{"formula": "Co3NiSi4", "sg": "P4/mmm, No. 123", "case": "Fe incorporated on the Co sublattice (site 3 of 3), Fe doping level: 16.7%", "xc": "WC", "average DOS within approximately ±0.4 eV of the Fermi level [states/eV per atom]": 0.629, "spin polarization near the Fermi level [%]": -20.67, "net spin magnetisation per cell [μB]": 2.719, "largest single-site spin moment (m_max) [μB]": 0.978}
{"formula": "LaBiO4", "sg": "C2/c, No. 15", "case": "(001)-oriented surface, d_slab = 6.2 Å", "xc": "MACE-MPA-0 (machine-learned potential)", "surface formation energy [J/m²]": 0.8}
{"formula": "Co2Ag2Cu", "case": "(001)-cut slab, around 11 Å in thickness, indices relative to the ordered structure's axes, outermost Ag exchanged for Ru", "xc": "PBEsol", "magnetic moment [μB per atom]": 0.7}
{"formula": "ordered W1.5Mo0.5Cr", "sg": "P4/mmm, No. 123", "case": "(101)-oriented surface, d_slab = 5.8 Å", "xc": "HSE06", "E_vac − EF [eV]": 4.3}
{"formula": "Ba2AgZn3", "sg": "Fmmm, No. 69", "case": "neutral Zn self-interstitial, 24-atom cell, chemical potentials of the pure elements", "xc": "r2SCAN", "remark": "doubtful: it includes the strain energy of another functional's geometry", "E_f [eV]": 1.1}
{"formula": "Hf2ZrN", "sg": "Cmmm, No. 65", "xc": "PBEsol", "mean atomic volume [A^3/atom]": 17}
{"formula": "VW3N4", "sg": "Pmm2, No. 25", "case": "Bi incorporated on the W sublattice (site 1 of 3), 1 out of 12", "xc": "PBEsol", "average DOS within approximately ±0.4 eV of the Fermi level [states/eV per atom]": 0.467}
{"formula": "γ-TeO2", "sg": "P212121", "case": "Ga substituting for Te, 1 in 8", "xc": "r2SCAN", "avg. dopant–NN distance (4 neighbors) [Å]": 1.855, "volumetric strain based on volume per atom [%]": -0.927}